| Formula | Case | Functional | Remark | Zn 2p binding energy relative to the average for zinc in the defect-free film [eV] |
|---|---|---|---|---|
| amorphous In-Zn mixed oxide with a molar In-to-Zn ratio of 1:5 | Zn atom (with a share of the trapped electrons; neighbours O at 2.00, 2.04 and 2.09 Å; nearest metal Zn at 2.60 Å; 4.53 Å from the defect) at interstitial H (charge -1; as a hydroxyl; nearest metals Zn at 2.5 Å, Zn at 2.5 Å, Zn at 2.5 Å, Zn at 2.6 Å and Zn at 3.1 Å) | r²SCAN ΔSCF | not checked against measurements; a learned potential made the glass; it may ionize in a larger cell; metals trap two of the electrons, and in HSE06 such forms are almost never as stable as charge +1; without the cell's charged background, about 0.2 eV higher per unit of positive charge | -0.08 |